compound & space group & case & functional & remark & result & experiment \\
\hline
PdPtV6 & P4/mmm & +1% biaxial strain in the (001) plane & PW91 & - & density of states within about 0.2 eV of the Fermi energy 1.345 states/eV per atom & - \\
BrY & P-3m1 & on the lattice of YI & rVV10 & - & lowest ω_opt(Γ) (< 0 if imaginary) 27.87 cm^-1 & - \\
CHfMoSi & R3m & - & PET-OMat-S (machine-learned potential) & - & bulk modulus B_0 178 GPa & - \\
Ge4PdPt3 & Pm & +2.25% biaxial strain in the (010) plane & PBE & - & a-axis lattice constant 5.953 Å; b 3.607 Å; unit cell dimension c 6.353 Å; volumetric mass density 11.96 g/cm³; average nearest-neighbor distance 2.529 Å; min. Ge–1NN distance 2.520 Å & - \\
CoNiScSi3 & I4/mmm & - & PBE & - & largest on-site spin moment 0.000 μ_B & - \\
HgSeSnTe & Ima2 & at 3 GPa & PET-MAD-S 1.6 (machine-learned potential) & - & average volume per atom 26.6 Å³/atom & - \\
TiB & Pnma & +1.6% biaxial strain in the (001) plane, other dimensions held & PET-OMAD-S (machine-learned potential) & - & elastic strain energy 7.989 meV atom⁻¹; average in-plane stress (tensile positive) 7.448 GPa & - \\
Al4P3Sb & Amm2 & - & PBE & - & computed lowest direct bandgap 0.565 eV & - \\
CsCu3O2 & P-3m1 & - & SevenNet-l3i5 (machine-learned potential) & without LO-TO splitting & maximum zone-center phonon frequency (no LO-TO splitting) 565 cm^-1 & - \\
Co3Mn2Pt & Cmmm & - & PBEsol & - & E_f 0.06 eV atom⁻¹ & - \\
stannite Cu2SiTe4Zn & I-42m & on the lattice of Cu2CdSiTe4 & RPBE+D3 & - & computed VBM–CBM gap 0.17 eV & unstrained Cu2SiTe4Zn (stannite, I-42m): band gap 1.47 eV (300 K, direct) \\
Ag4AuCuIn2 & Pmm2 & - & WC & doubtful: it includes the strain energy of another functional's geometry & E_f -0.05 eV atom⁻¹ & - \\